r2SCAN gives Sr2TeBr2 (R-3m) a mean electron effective mass of 0.62 m_e.
PBEsol gives KRbCdSiS₄ (I222, orthorhombic) a mean electron effective mass of 0.33 m_e.
r2SCAN gives Ba₂In₃GaO₈ (R3̄m, rhombohedral) a mean electron effective mass of 0.31 m_e.
r²SCAN+rVV10 gives a freestanding sheet of Hf₂PtS₃Se₃ (Cm, monoclinic) (number of layers: 1) (remark: doubtful) a mean electron effective mass of 0.99 m_e.
rVV10 gives HfS₂ (C2/m, monoclinic) (remark: doubtful) a mean electron effective mass of 0.54 m_e.
r2SCAN predicts that W₂RuSe₄ (P1̄, triclinic) has a mean electron effective mass of 0.98 m_e.
HSE03 gives a freestanding sheet of Sc₂Bi₂Sb₂Te₉ (Cm, monoclinic) (thickness of 2 layers) a mean electron effective mass of 0.61 m_e.
LDA predicts that SrYLuF₈ (C2, monoclinic) has a mean electron effective mass of 0.60 m_e.